Computed values

When a Ga atom (neighbours O at 1.83, 1.83, 1.86 and 1.88 Å; nearest metal Ga at 2.87 Å; 3.99 Å from the defect) at interstitial H (charge 0; as a hydroxyl; nearest metals Ga at 2.1 Å, Ga at 2.5 Å, Ga at 2.6 Å, Ga at 3.0 Å and Ga at 3.0 Å) in amorphous Ga2O3 is calculated with DFT-r2SCAN (remark: not checked against measurements; a learned potential made the glass; it may ionize in a larger cell; this method's Ga and In couplings were 30 to 70% too small in two measured radicals; the isotropic part lacks core polarization; this form is never the stable one in HSE06), the isotropic ⁶⁹Ga hyperfine coupling is 97.0 MHz, the principal ⁶⁹Ga hyperfine value (smallest in size) is 95.0 MHz, the principal ⁶⁹Ga hyperfine value (middle in size) is 95.0 MHz and the principal ⁶⁹Ga hyperfine value (largest in size) is 101 MHz.

When a Ga atom (bonded to 4 O; to 5 O without the defect; 2.25 Å from the defect) at an O vacancy (charge +2; the missing O was bonded to 3 In and 1 Ga; nearest metals In at 2.2 Å, Ga at 2.2 Å, In at 2.4 Å, In at 2.7 Å and Zn at 3.0 Å) in amorphous In-Ga-Zn oxide (In:Ga:Zn = 4:1:1) is calculated with HSE06 on r²SCAN geometries (remark: such values missed their lab check; a learned potential made the glass; includes a lasting rearrangement of the glass), the quadrupole coupling C_Q of ⁷¹Ga is 30.0 MHz.

When the reaction O-InMe2* + O → O-InMe(CH2)* + OH (hydrogen abstraction by a radical; following O-H* + InMe3 → O-InMe2* + CH4; the grafted In is bonded to one O and one OH of the surface) on α-cristobalite SiO₂(101) surface with 4.9 single silanol groups/nm² (1.63 nm² supercell) is calculated with HSE06-D3(BJ)//r²SCAN+rVV10 (remark: not checked against measurements; no other adsorption site was searched), the adsorption energy before reaction (negative if bound) is -0.21 eV.

When a (0001) slab in vacuum with 4 cation layers cleaved from bulk wurtzite GaN (space group P6_3mc) ((2×2) surface cell, OH⁻ on the positive face and H⁺ on the negative face, 3 of each added per 35 Å²) is calculated with PBEsol on r²SCAN+rVV10 geometries (remark: not checked against measurements; rough, as the bare film leaves this phase), the energy change from the bare film (per pair of charges put on the faces, taking up H2O, negative if favorable) is -2.997 eV.

We ran PBE0-D3(BJ) on r²SCAN+rVV10 geometries on the reaction Si-C + NH3 → Si-NH2 + H-C of one molecule with one Si-C bond in Si₄₂C₁₀O₆₄ model of amorphous silicon oxycarbide containing 9 at.% carbon and no hydrogen (Si–C 1.89 Å, one bond taken as typical, target Si linked to 2 O and 2 C, outgoing C linked to 4 Si at 84°/103°/112° to the bond) (remark: barely checked against measurements; the glass is a bond-switching model; other bonds change too; probably about 0.2 eV too low, to judge by coupled cluster on molecules; includes the molecule's move from another atom, where it may react more easily) and found that its activation barrier (from the molecule's lowest state beside the bond) is 3.00 eV.

When Me-amd transfer from adsorbed Al(N(CH₃)₂)2(Me-amd) to the Al/Sc-terminated Al₃Sc(111) surface (leaving adsorbed Al(N(CH₃)₂)2) (Me-amd: N,N'-dimethylacetamidinate) is calculated with harmonic transition-state theory on RPBE//rev-vdW-DF2, the log10 of the forward rate constant in s⁻¹ (200 °C) is 6.3, the log10 of the forward rate constant in s⁻¹ (300 °C) is 7.3, the log10 of the forward rate constant in s⁻¹ (400 °C) is 8.0, the log10 of the backward rate constant in s⁻¹ (300 °C, per site at unit coverages) is 6.7 and the log10 of the reaction probability per collision from the gas (300 °C) is -15.1.

When an O atom (bonded to 2 In and 1 Zn; 2.77 Å from the defect) at an O vacancy holding one H (charge -1; as H on metal; the missing O was bonded to 2 In and 2 Zn; nearest metals Zn at 1.8 Å, Zn at 1.9 Å, In at 2.1 Å, In at 2.5 Å and Zn at 3.6 Å) in amorphous In-Ga-Zn oxide (In:Ga:Zn = 4:2:3) is calculated with HSE06 on r²SCAN geometries (remark: such values missed their lab check; a learned potential made the glass; it may ionize in a larger cell; metals trap two of the electrons, and in HSE06 such forms are almost never as stable as charge +1; the sign means little, as η is near 1), the quadrupole coupling C_Q of ¹⁷O is -5.97 MHz.

We ran ωB97M-V//ωB97X-D3(BJ) on the gas-phase dissociative electron attachment e⁻ + SiH3(OMe) → SiH2(OMe)⁻ + H (remark: not checked against measurements) and found that its thermochemical threshold energy at 0 K is 2.56 eV.

When the initial uptake of (cyclopentadienyl)tris(dimethylamido)hafnium after the inhibitor 3-hexyne (100 Pa; a layer with a one-molecule gap in each cell wherever it stays) on bare Cu(111) as against amorphous HfO₂ with 6.7 × 10¹⁴ OH/cm² (p_precursor = 10 Pa) is calculated with transition-state theory on rev-vdW-DF2//r²SCAN+rVV10 (no better than guessing on published processes) (remark: this method missed its lab check on sticking probabilities; first steps on ideal surfaces, not a film's selectivity; one patch of a glass that a learned potential made; this approach missed its lab check on selectivity; uptake on Cu(111) is rough), the log10 of the uptake rate on Cu(111) over that on HfO2 (150 °C) is -1.6, the log10 of the uptake rate on Cu(111) over that on HfO2 (250 °C) is -8.5 and the log10 of the uptake rate on Cu(111) over that on HfO2 (350 °C) is -2.8.

We ran r²SCAN with semicore states on an O atom (bonded to 2 Ga and 2 Zn at 1.84 to 2.10 Å) in amorphous In-Ga-Zn oxide (In:Ga:Zn = 1:1:4) (defect-free, quenched sample 3) (remark: such values missed their lab check; a learned potential made the glass) and found that its quadrupole coupling C_Q of ¹⁷O is 2.24 MHz.

When three-coordinated Si defect (2 × Si, 1 × O neighbors) near the interface of Si(001) with a SiO₂/HfO₂ stack, SiO₂ next to the Si (0.6 Å into the Si from interface 1, the upper (001) face of Si against SiO2, total charge 0, reaction: Si• + HF → Si-F + H) is calculated with r²SCAN + harmonic transition-state theory (remark: one path at one site in one model; the released atom ends up bonded, not free; only H's modes are counted; no tunnelling; not checked against measurements), the kinetic isotope effect on the forward rate, hydrogen over deuterium (at 125 °C) is 4.8, the kinetic isotope effect on the forward rate, hydrogen over deuterium (at 400 °C) is 2.5, the kinetic isotope effect on the reverse rate, hydrogen over deuterium (at 125 °C) is 2.4 and the kinetic isotope effect on the reverse rate, hydrogen over deuterium (at 400 °C) is 1.8.

When the ZrN(001)/Ir(111) (rock-salt/fcc) heterostructure (written bottom/top, 3:5 surface unit cells matched, mismatch strain up to 1.3%, each crystal twisted by 14° from the previous one (close-packed rows)) is calculated with DFT-r2SCAN (remark: this method missed its lab check; an idealized interface), the work of adhesion (between the lower ZrN and the upper Ir) is 3.14 J/m².

We ran harmonic transition-state theory on RPBE//rev-vdW-DF2 on the reaction CHC* → C2* + H* on Al/Rh-terminated RhAl(110) and found that its log10 of the forward rate constant in s⁻¹ (200 °C) is 0.8, its log10 of the forward rate constant in s⁻¹ (300 °C) is 3.0, its log10 of the forward rate constant in s⁻¹ (400 °C) is 4.6 and its log10 of the backward rate constant in s⁻¹ (300 °C, per site at unit coverages) is 4.4.

When polar orthorhombic (Pca21) Hf0.5Zr0.5O2 with La on 12.5% of the cation sites and Ta on 12.5% of the cation sites (stress-free, one quasi-random Hf12Zr12La4Ta4O64 cell) is calculated with r²SCAN+rVV10 (remark: the polar phase is strongly distorted), the mean static permittivity (at fixed strain) is 38.3, the static permittivity along the long axis a (at fixed strain) is 23.1, the static permittivity along b (at fixed strain) is 36.5 and the static permittivity along the polar axis c (at fixed strain) is 55.4.

We ran r²SCAN + Boltzmann transport with a constant mean free path on W₂NiB₂ (Immm) (r2SCAN-relaxed structure, a < b < c) (remark: this method missed its lab check; the bands' parts of the mean Hall coefficient nearly cancel, so unequal scattering could change even its sign) and found that its apparent carrier density from the size of the mean Hall coefficient at 295 K is 3.11 ×10²² cm⁻³ and its Hall mobility at 295 K per nm of mean free path is 1.14 cm²/(V s).

When an O atom (bonded to 2 In and 1 Ga; 3.66 Å from the defect) at interstitial H (charge +1; as a hydroxyl; nearest metals In at 2.6 Å, In at 2.7 Å, Ga at 2.8 Å, In at 2.8 Å and Ga at 2.9 Å) in amorphous In-Ga oxide (In:Ga = 1:1) is calculated with HSE06 on r²SCAN geometries (remark: such values missed their lab check; a learned potential made the glass), the quadrupole coupling C_Q of ¹⁷O is 5.91 MHz.

When NH3 adsorbed on a full inhibitor layer of acetylacetone (enol) (bound by Hacac → C5H7O2* + ½ H2; 2.7 per nm²) on pristine Cu(111) (1.48 nm² supercell) is calculated with r²SCAN+rVV10 (remark: this method missed its lab check on layers' densities and losses; includes a rearrangement of the surface), the molecular adsorption energy (negative if bound) is -0.69 eV.

When a Zn atom (neighbours O at 1.97, 2.01, 2.03 and 2.49 Å; H at 1.66 Å; nearest metal Zn at 3.04 Å; 1.66 Å from the defect) at an O vacancy holding two H (charge 0; as two H on metals; the missing O was bonded to 1 In, 1 Ga and 2 Zn; nearest metals In at 1.9 Å, Ga at 2.0 Å, Zn at 2.1 Å, Zn at 2.2 Å and Zn at 3.6 Å) in amorphous In-Ga-Zn oxide (In:Ga:Zn = 2:1:1) is calculated with DFT-r2SCAN (remark: such values missed their lab check; a learned potential made the glass; the sign means little, as η is near 1), the quadrupole coupling C_Q of ⁶⁷Zn is -18.1 MHz and the field-gradient asymmetry η is 0.92.

We ran ωB97M-V//ωB97X-D3(BJ) on gaseous BiF2 (name: bismuth difluoride) (remark: a ground state's spin is unsure) and found that its change in the anion's energy on relaxing from the neutral's geometry is -0.10 eV.

When a-InGaZnO (In:Ga:Zn = 5:1:3) with one O atom replaced by Cl (O site with Zn–O = 1.99 Å and In–O = 2.05, 2.09 Å before defect formation, E_F = E_CBM, chemical potentials from ½Cl₂ and ½O₂) is calculated with HSE06 (relaxed in HSE06) (remark: a learned potential made the glass; not checked against measurements; one site in one model), the formation energy (charge +1) is 1.04 eV.

When gaseous CH3CHNH (10 Pa diluted in 100 Pa N₂) is calculated with unimolecular rate theory on ωB97M(2)//PBE0-D3(BJ) (remark: the same calculation in ωB97M-V missed its lab check on main-group rates; faster routes may be missing), the log10 of an upper bound on the total one-step unimolecular decomposition rate in s⁻¹ (100 °C) is -35.9, the log10 of an upper bound on the total one-step unimolecular decomposition rate in s⁻¹ (200 °C) is -24.8, the log10 of an upper bound on the total one-step unimolecular decomposition rate in s⁻¹ (300 °C) is -17.5 and the log10 of an upper bound on the total one-step unimolecular decomposition rate in s⁻¹ (400 °C) is -12.4.

We ran PBEsol on rescaled r²SCAN geometries on a free-standing [001] nanowire (d = 0.44 nm) of tungsten silicide (WSi₂) (I4/mmm) (longitudinal transport at 300 K, one 9-atom W₃Si₆ unit per period) (remark: not checked against measurements; partly reconstructed from the ideal cut) and found that its ballistic conductance (Fermi level shifted by -0.2 eV) is 2.37 G₀, its ballistic conductance (Fermi level shifted by -0.1 eV) is 2.05 G₀, its ballistic conductance (Fermi level shifted by +0.1 eV) is 1.58 G₀ and its ballistic conductance (Fermi level shifted by +0.2 eV) is 1.88 G₀.

We ran PBEsol on r²SCAN geometries on vacancy-mediated migration of Ti in iridium (Ir) (Fm3̄m) (substituting for Ir, as a complex with a vacant Ir site) (remark: not checked against measurements; a lower, disordered structure isn't counted) and found that its migration barrier (in all three dimensions) is 2.78 eV, its top of the highest hop in which the guest moves (above the lowest guest-vacancy pair) is 1.72 eV and its solute-vacancy binding energy (positive if they attract) is -0.17 eV.

We ran LDA on rescaled PBEsol geometries on the (7 7 1̄) face of metallic silver (Ag) (Fm3̄m) (unreconstructed (110) vicinal) (remark: not checked against measurements) and found that its work function is 4.6 eV.